At the DLPNO-CCSD(T)/CBS//B3LYP-D4 plus ωB97M-V/SMD solvation with no outer waters and a literature proton hydration energy level, the reaction [Ge(OH)$_{5}$]⁻ + Cl⁻ + H⁺ ⇌ [GeCl(OH)$_{4}$]⁻ + H$_{2}$O in aqueous solution (remark: not checked against measurements, and ωB97M-V/SMD's mean absolute error on binding constants is 8.1 log units) shows a log10 equilibrium constant (25 °C) of 13.7.
According to r2SCAN ΔSCF, interstitial H in 2H-WS2 (P63/mmc) (2H polytype, at the measured lattice, charge +1, atom: S with 3 W at 2.40 to 2.44 Å, 2.4 Å from the defect) (remark: such values missed their lab check, which had only other elements) has a ΔE$_{B}$(S 2p) relative to the perfect crystal of 0.52 eV, an initial-state term of ΔE$_{B}$(S 2p) (defective minus perfect crystal) of 0.58 eV and a ΔE$_{B}$(S 2p) due to final-state effects (vs. the pristine host) of -0.06 eV.
According to transition-state theory on HSE06-D3(BJ)//r2SCAN+rVV10, the etch step (*O)2Si(CH3)2 + HF(g) → (*O)SiF(CH3)2 + *OH (HF breaking the Si-O back bond) on amorphous SiO$_{2}$ functionalized with Si-CH$_{3}$ at 4.1 groups per nm² (Si site with initial bond lengths Si-O 1.64, 1.65 Å and Si-C 1.84, 1.85 Å, breaking the 1.65 Å bond, 1.45 nm² cell) (remark: r2SCAN+rVV10 missed its lab check on barriers; may include the release of crowding strain; one patch of a glass that a learned potential made; one site of one small amorphous model) has a log10 reaction rate (s⁻¹ per free site, from gas, 1 Torr, 25 °C) of -14.9, a log10 reaction rate (s⁻¹ per free site, from gas, 1 Torr, 250 °C) of -7.5, a log10 reaction rate (s⁻¹ per free site, from gas, 1 Torr, 600 °C) of -3.4, a common logarithm of the rate coefficient in s⁻¹ for crossing the barrier from the adsorbed state at 25 °C of -11.8, a common logarithm of the rate coefficient in s⁻¹ for crossing the barrier from the adsorbed state at 250 °C of -1.8 and a common logarithm of the rate coefficient in s⁻¹ for crossing the barrier from the adsorbed state at 600 °C of 3.5.
According to DD-PBE0 on HSE06 geometries, the O–vacancy complex (O$_{\mathrm{N}}$–V$_{\mathrm{N}}$) in sinoite (Si$_{2}$N$_{2}$O) (charge -1, spin 1/2, about C1 symmetry, nucleus: Si with 1 O at 1.70 Å, 1 N at 1.88 Å and 2 Si at 2.25 to 2.36 Å, with the most spin) has a net spin within the atom's Voronoi cell of 0.339 electrons.
At the RPBE + harmonic transition-state theory on rescaled rev-vdW-DF2 geometries and vibrations level, outward diffusion of H at the Si-terminated MnP-type RhSi(011) surface (axes b < a < c, 1.3 H atoms/nm², from its most stable site up to 2.15 Å deep to that on the surface, no tunneling) (remark: not checked against measurements) shows a log₁₀ rate constant (s⁻¹) at 200 °C of 10.4, a log₁₀ rate constant (s⁻¹) at 300 °C of 10.9 and a log₁₀ rate constant (s⁻¹) at 400 °C of 11.3.
According to CCSD(T)//ωB97X-D3(BJ), the gas-phase dissociative ionization e⁻ + GaMe2Et → GaMeEt⁺ + CH3 + 2 e⁻ (remark: not checked against measurements) has a minimum energy thermochemically required for the reaction at 0 K of 9.14 eV.
At the PBEsol ΔSCF on r2SCAN geometries level, an oxygen divacancy (V$_{\mathrm{O}}$–V$_{\mathrm{O}}$) in tetragonal GeO$_{2}$ (charge 0, atom: Ge with 4 O at 1.86 to 1.98 Å, 1.7 Å from the defect) (remark: such values missed their lab check) shows a ΔE$_{B}$(Ge 2p) relative to the perfect crystal of -1.07 eV.
According to r2SCAN-D4//ωB97X-D3(BJ), the reaction Al(OH)$_{3}$(g) + e⁻ → Al(OH)$_{2}$(g) + OH⁻(g) (remark: not checked against measurements) has a minimum energy thermochemically required for the reaction at 0 K of 3.67 eV.
At the transition-state theory on ωB97M(2)//PBE0-D3(BJ) level, the gas-phase reaction GeMe3(NHEt) → GeMe3(NH2) + C2H4 (remark: not checked against measurements) shows a lg(k∞/s⁻¹) at T = 200 °C of -17.0, a lg(k∞/s⁻¹) at T = 300 °C of -11.7 and a lg(k∞/s⁻¹) at T = 400 °C of -8.0.
At the r2SCAN-D4/SMD//B3LYP-D4 level, the breaking of the silicon-silicon bond in Si(SiH$_{3}$)$_{2}$(OH)-SiH$_{3}$ (a molecular model of silicon) by the HF$_{2}$⁻ ion in water (extra explicit waters: 6, etchant: 1 M, mechanism: associative) (remark: this method missed its lab check) shows a ΔG$_{RC}$ relative to isolated reactants (T = 25 °C) of 17.2 kJ/mol, a Gibbs free energy of the first transition state (Si-F bond formation) relative to the separated reactants at 25 °C of 61.8 kJ/mol, a relative Gibbs energy of the intermediate adduct (25 °C, separated reactants taken as zero) of 48.8 kJ/mol, a free energy of the second transition state (Si–Si bond breaking with hydrogen transfer) with respect to the isolated reactants at 25 °C of 87.1 kJ/mol and a ΔG of the product complex vs. separated reactants (25 °C) of -69.9 kJ/mol.
At the r2SCAN+rVV10 level, benzotriazole adsorbed on clean Cu(111) (slab cell with a surface area of 0.88 nm²) shows an adsorption-induced change in cell dipole moment, positive with the positive end outward of 0.80 e Å, a work-function shift on adsorption of -1.63 eV, a ΔZPE for adsorption of 0.02 eV and an adsorption entropy from harmonic vibrational frequencies at 250 °C and 1 bar of -178 J/(mol K).
According to ωB97M-V//ωB97X-D3(BJ), the gas-phase dissociation Mo(NCMe)2⁻ → Mo(NCMe)⁻ + MeCN (NCMe: acetonitrile) (remark: not checked against measurements; spin-contaminated; a ground state's spin is unsure) has a dissociation energy D_0 of 0.30 eV.
At the LAK on r2SCAN geometries level, an O atom (bonded to 3 In; 2.55 Å from the defect) at an O vacancy (charge +2; the missing O was bonded to 3 In; nearest metals In at 2.3 Å, In at 2.3 Å, In at 2.5 Å, In at 3.1 Å and In at 3.2 Å) in amorphous oxide with a metal composition of In:Ga:Zn = 10:1:1 (remark: such values missed their lab check; a learned potential made the glass) shows a ¹⁷O quadrupole coupling constant (C_Q) of 4.41 MHz.
At the r2SCAN+rVV10 level, an antiparallel bilayer of SnS2 on GaS with its upper layer shifted 7/12 of the cell's long diagonal from AbbA AcB stacking (sites lettered from the bottom, anions in capitals, strained to a common lattice, AbbA BaC is at 1/3) (remark: not checked against measurements) shows a relative energy ΔE referenced to AbbA BaC stacking of 9.05 meV per unit cell, a perpendicular distance between facing atomic planes of neighbouring layers of 3.197 Å and a Δφ (electrostatic potential in vacuum, above minus below) of -16.4 mV.
At the r2SCAN+rVV10 level, the reaction La-O + H2O → La-OH + H-O of one molecule with one La-O bond in non-crystalline La$_{2}$Si$_{2}$O$_{7}$ (at one 2.64 Å bond picked as typical, with the attacked La bonded to 8 O, and the leaving O to 1 Si and 3 La at angles of 94°, 98° and 113° to the bond, before the molecule comes) (remark: a learned potential made the glass) shows a net charge on the attacked La by Bader partitioning of 2.22 e and a Bader charge q(O) of the leaving atom of -1.56 e.
At the PBE0-D3(BJ)//ωB97X-D3(BJ) level, the gas-phase dissociation InMe(NH3) → In(NH3) + CH3 (remark: not checked against measurements) shows a bond dissociation energy at 0 K of 2.18 eV.
According to rev-vdW-DF2//r2SCAN+rVV10, the removal of one surface atom as MgCl2(g) on HCl-adsorbed MgO(100) (surface density 8.5 HCl nm⁻², no preadsorbed species) (A = 1.41 nm² per surface cell) (remark: not checked against measurements; a rebuilt layer, which a real surface needn't reach; an upper bound) has a minimum removal energy over the sites sampled, any ligands coming from the surface of 3.24 eV.
At the rev-vdW-DF2 level, CCHCHCC(C)O on Ir(211) shows a shortest C-Ir distance (adsorbate C, surface Ir) of 1.96 Å, a longest carbon-carbon bond length in the adsorbate of 1.51 Å, an internal C-H bond length of the adsorbate of 1.09 Å and an internal C-O bond length of the adsorbate of 1.22 Å.
At the RPBE//rev-vdW-DF2 level, CH$_{3}$ on Mo(321) (remark: the same calculation in rev-vdW-DF2 missed its lab check on binding energies) shows a harmonic-oscillator adsorption free energy at 10 Pa, 200 °C of -1.15 eV, a harmonic-oscillator adsorption free energy at 10 Pa, 300 °C of -0.91 eV and a harmonic-oscillator adsorption free energy at 10 Pa, 400 °C of -0.68 eV.
At the transition-state theory on rev-vdW-DF2//r2SCAN+rVV10 (no better than guessing on published processes) level, the initial uptake of GeH4 with no inhibitor on Si0.5Ge0.5(100)-(2×1), with one Cl on each dimer atom versus amorphous SiO2 with 4.1 OH per nm² (precursor at 10 Pa) (remark: this method missed its lab check on sticking probabilities; first steps on ideal surfaces, not a film's selectivity; one patch of a glass that a learned potential made; the limits are for a further step that takes 1 s or no time; the reference surface relaxed to a lower form; the slab has a lower form; this approach missed its lab check on selectivity) shows a lower bound on the uptake rate ratio of chlorine-terminated SiGe to SiO$_{2}$ at 400 °C (in orders of magnitude) of -6.3, a lower bound on the uptake rate ratio of chlorine-terminated SiGe to SiO$_{2}$ at 500 °C (in orders of magnitude) of -7.3, a lower bound on the uptake rate ratio of chlorine-terminated SiGe to SiO$_{2}$ at 600 °C (in orders of magnitude) of -8.0, a log10 relative uptake rate on Cl-terminated SiGe vs. SiO$_{2}$ at 400 °C (upper limit) of 1.7, a log10 relative uptake rate on Cl-terminated SiGe vs. SiO$_{2}$ at 500 °C (upper limit) of 1.5 and a log10 relative uptake rate on Cl-terminated SiGe vs. SiO$_{2}$ at 600 °C (upper limit) of 1.4.
At the scalar-relativistic MP2 level, an isolated pair of neutral Be and Au atoms (lowest electronic state found, relative to the separate atoms) (remark: not checked against measurements) shows a pair potential V(r) at r = 1.6 Å of -0.303 eV and a pair potential V(r) at r = 1.8 Å of -2.039 eV.
At the HSE06 ΔSCF on r2SCAN+rVV10 geometries level, a C atom (in C5HF6O2, which has no bond to the surface; bonded to 3 F and C; one of 2 alike) of reacted hexafluoroacetylacetone (enol) (split into C5HF6O2 (with no bond to the surface) and H (on O)) on hydroxylated alpha-phase Al$_{2}$O$_{3}$ (0001) with 15.3 × 10¹⁴ bridging OH groups per cm² (areal coverage of 0.73 per square nanometer) (remark: its lab check passed, but had no case like this; other products may be lower) shows a BE(C 1s) relative to E$_{vac}$ of the surface prior to adsorption (single-line experimental calibration) of 296.78 eV.
At the HSE06 + Boltzmann transport with a constant mean free path level, TlZr$_{2}$C MAX phase (crystal structure from r2SCAN) (remark: not checked against measurements) shows an orbital magnetoresistance with the field perpendicular to the current (three-axis average, field × mean free path = 100 T nm) of 2.4 %, an orbital magnetoresistance with the field perpendicular to the current (three-axis average, field × mean free path = 1000 T nm) of 48 %, a three-axis-averaged longitudinal orbital magnetoresistance at Bλ = 100 T·nm of 0.41 % and a three-axis-averaged longitudinal orbital magnetoresistance at Bλ = 1000 T·nm of 6.5 %.
At the r2SCAN-D4//ωB97X-D3(BJ) level, the gas-phase dissociative electron attachment e⁻ + GeMe(SiH3) → Ge(SiH3)⁻ + CH3 (remark: not checked against measurements) shows a minimum energy thermochemically required for the reaction at 0 K of 0.63 eV.
At the transition-state theory on r2SCAN-D4//PBE0-D3(BJ) level, the gas-phase reaction Ti(OiPr)4 + NH3 → Ti(NH2)(OiPr)3 + iPrOH (remark: not checked against measurements; the saddle lies below the separated products; the barrier from the reactants' complex may be much higher) shows a lg(k′/s⁻¹) at 200 °C and 100 Pa coreactant partial pressure, pseudo-first-order of -3.4, a lg(k′/s⁻¹) at 300 °C and 100 Pa coreactant partial pressure, pseudo-first-order of -2.3 and a lg(k′/s⁻¹) at 400 °C and 100 Pa coreactant partial pressure, pseudo-first-order of -1.6.
According to PBEsol, random vacancies on the Ni sublattice of orthorhombic NiAl$_{3}$ (Pnma) (6.2 defects per 100 lattice sites, i.e. 25% of the Ni sublattice) has a typical spacing from one nickel atom to the closest other nickel atom of 3.72 Å, a typical separation of Ni from its nearest Al neighbour of 2.40 Å and a typical spacing from one aluminum atom to the closest other aluminum atom of 2.70 Å.
At the RPBE//r2SCAN+rVV10 level, the reaction SnCl2(g) + H* → SnHCl2* (insertion in a surface bond) at a surface Ge atom on H-terminated Ge(110) (lateral cell area of 1.36 nm²) (remark: not checked against measurements) shows a reactant adsorption energy (negative if bound) of -0.01 eV and a product energy referenced to the separated reactants of 0.22 eV.
According to LAK on r2SCAN geometries, hexagonal GaN (P63mc) in which Zn substitutes for 1.39% of the Ga (dopant concentration 6.1×10²⁰ cm⁻³) (periodically repeated neutral dopants, lattice constants fixed at the undoped r2SCAN values, no SOC) (remark: not checked against measurements) has a doping-induced shift of the lowest VBM-derived level of -0.167 eV, a Bloch spectral weight of the lowest level of the split VBM of 19 %, a change in energy with doping of the next-to-lowest level arising from valence band edge splitting of 0.105 eV and a spectral weight w of the second-lowest-lying state split from the VB edge of 78 %.
According to LAK on r2SCAN geometries, an O atom (neighbours Ga at 1.82 Å (which has 4 O), Ga at 1.83 Å (4 O), Ga at 2.19 Å (5 O); 2.4 Å from the defect) at interstitial H (charge -1; as H on metal; nearest metals Ga at 1.6 Å, Ga at 2.2 Å, Ga at 3.0 Å, Zn at 3.1 Å and Zn at 3.3 Å) in Ga-Zn-O in the amorphous phase (Ga:Zn at. ratio 1:1) (remark: such values missed their lab check; a learned potential made the glass; usually not the lowest form at this charge) has a ¹⁷O quadrupole coupling constant (C_Q) of 4.51 MHz and an EFG asymmetry parameter η of 0.83.
According to r2SCAN-D4//ωB97X-D3(BJ), the gas-phase dissociation Si(NMe2)3(OiPr) → Si(NMe2)2(OiPr) + NMe2 (remark: not checked against measurements) has a bond dissociation energy at 0 K of 3.88 eV.
At the RPBE level, orthorhombic CuS$_{2}$ (Pnnm) (remark: not checked against measurements) shows a S$_{F}$, summed over both spins of 23.9 Å⁻², a v$_{F}$ (Fermi-surface average) of 5.67 ×10⁵ m/s and a density of states at the Fermi level of 0.469 states/(eV atom).
According to r2SCAN with semicore states, an O atom (bonded to 4 In at 2.10 to 2.25 Å) in amorphous oxide with a metal composition of In:Ga:Zn = 2:1:1 (sample 7, generated by quenching, no defect introduced) (remark: such values missed their lab check; a learned potential made the glass) has a ¹⁷O quadrupole coupling constant (C_Q) of -1.01 MHz.